PBEsol predicts that rhombohedral Nb$_{2}$V$_{3}$Mo$_{2}$ (No. 166) has an electronic density of states near the Fermi level (within about 0.2 eV) of 1.148 states/eV per atom, a VRH shear modulus G of 51.91 GPa, an isotropic Young's modulus in the Voigt–Reuss–Hill (VRH) scheme of 144.1 GPa, a stiffness matrix element C11 of 280.5 GPa, a stiffness matrix element C12 of 174.4 GPa and a stiffness matrix element C13 of 181.6 GPa.
r²SCAN predicts that Cr3Fe (P63/mmc) has an electronic density of states near the Fermi level (within about 0.2 eV) of 1.874 states/eV per atom.
PBEsol predicts that MoP (P-6m2) (-2% biaxial strain in the (11-20) plane) has an electronic density of states near the Fermi level (within about 0.2 eV) of 0.397 states/eV per atom, a Fermi-surface average of v$_{F}$ of 6.133 10⁵ m/s, a strain energy of 17.79 meV per atom and an average of the two in-plane principal stresses (tension taken as positive) of -9.908 GPa.
PBEsol predicts that hexagonal YNi$_{2}$Ga (No. 194) ((0001) plane strained biaxially by -4.5%, remaining dimensions unchanged) has an electronic density of states near the Fermi level (within about 0.2 eV) of 0.561 states/eV per atom, a strain energy of 71.50 meV per atom and an average of the two in-plane principal stresses (tension taken as positive) of -17.26 GPa.
r²SCAN-L gives tetragonal Pt$_{6}$AgAu (No. 123) ((001)-plane biaxial strain: +1.5%) an electronic density of states near the Fermi level (within about 0.2 eV) of 0.957 states/eV per atom and an average of the two in-plane principal stresses (tension taken as positive) of 2.434 GPa.
optB88-vdW gives tetragonal W$_{8}$Pt (No. 139) (under 12 GPa) an electronic density of states near the Fermi level (within about 0.2 eV) of 0.800 states/eV per atom.
r²SCAN predicts that Hf5ZrC2P2 (Amm2) (+3% biaxial strain in the (100) plane, other dimensions held) has an electronic density of states near the Fermi level (within about 0.2 eV) of 0.368 states/eV per atom, a strain energy of 34.11 meV per atom and an average of the two in-plane principal stresses (tension taken as positive) of 10.59 GPa.
PBEsol gives NbPt3 (Pmmn) an electronic density of states near the Fermi level (within about 0.2 eV) of 0.599 states/eV per atom.
HSE06 predicts that tetragonal LaNd$_{2}$SnO (No. 123) has an electronic density of states near the Fermi level (within about 0.2 eV) of 0.687 states/eV per atom, a spin polarisation of the electronic states near the Fermi level of 35.46 % and a largest on-site spin moment of 3.123 Bohr magnetons.
LDA predicts that Nb2In (Cmcm) has an electronic density of states near the Fermi level (within about 0.2 eV) of 0.640 states/eV per atom.
PBEsol gives rhombohedral iridium trioxide (IrO$_{3}$) (No. 167) ((11$\bar{2}$0) plane strained biaxially by +2%, remaining dimensions unchanged) an electronic density of states near the Fermi level (within about 0.2 eV) of 0.517 states/eV per atom, a strain energy of 7.583 meV per atom and an average of the two in-plane principal stresses (tension taken as positive) of 5.850 GPa.
LDA gives orthorhombic Nb$_{3}$Co$_{3}$Pt$_{2}$ (No. 25) an electronic density of states near the Fermi level (within about 0.2 eV) of 1.091 states/eV per atom, a spin polarisation of the electronic states near the Fermi level of -29.34 % and a largest on-site spin moment of 1.243 Bohr magnetons.
TM predicts that Ga2PtNiN (P4/mmm) (at 10 GPa) has an electronic density of states near the Fermi level (within about 0.2 eV) of 0.363 states/eV per atom.
PBEsol gives rhombohedral Zr$_{2}$Ni$_{3}$Cu$_{3}$ (No. 155) an electronic density of states near the Fermi level (within about 0.2 eV) of 0.432 states/eV per atom.
LDA gives rhombohedral LiNi$_{5}$ (No. 155) an electronic density of states near the Fermi level (within about 0.2 eV) of 1.600 states/eV per atom, a spin polarisation of the electronic states near the Fermi level of -75.04 % and a largest on-site spin moment of 0.617 Bohr magnetons.
rVV10 gives rhombohedral In$_{3}$Se$_{4}$ (No. 166) (-1.2% uniaxial strain parallel to [1$\bar{1}$00]) an electronic density of states near the Fermi level (within about 0.2 eV) of 0.188 states/eV per atom, a strain energy of 0.778 meV per atom and a stress along the uniaxial loading direction (positive for tension) of -0.796 GPa.
LDA predicts that A15 triniobium tin (+2.4% uniaxial strain parallel to [001]) has an electronic density of states near the Fermi level (within about 0.2 eV) of 1.268 states/eV per atom.
PBEsol gives monoclinic SnPTe$_{3}$ (No. 11) (in the SnAsTe$_{3}$ lattice) an electronic density of states near the Fermi level (within about 0.2 eV) of 0.434 states/eV per atom.
mBEEF gives monoclinic ScLaRu$_{2}$O$_{6}$ (No. 12) an electronic density of states near the Fermi level (within about 0.2 eV) of 0.502 states/eV per atom.
BEEF-vdW gives monoclinic PtTaCl$_{6}$ (No. 12) an electronic density of states near the Fermi level (within about 0.2 eV) of 0.402 states/eV per atom.
LDA predicts that tetragonal zinc(II) selenide (ZnSe) (No. 139) has an electronic density of states near the Fermi level (within about 0.2 eV) of 0.191 states/eV per atom and a Fermi-surface average of v$_{F}$ of 3.964 10⁵ m/s.
HSE06 predicts that tetragonal titanium digermanide (TiGe$_{2}$) (No. 139) has an electronic density of states near the Fermi level (within about 0.2 eV) of 0.710 states/eV per atom and a Fermi-surface average of v$_{F}$ of 5.610 10⁵ m/s.
HSE06 predicts that orthorhombic Al$_{4}$NP$_{2}$Sb (No. 38) (applied [010]–[001] shear of +4.5%) has an electronic density of states near the Fermi level (within about 0.2 eV) of 0.077 states/eV per atom.
PBEsol predicts that KAu2PO4 (I-42m) has an electronic density of states near the Fermi level (within about 0.2 eV) of 0.108 states/eV per atom.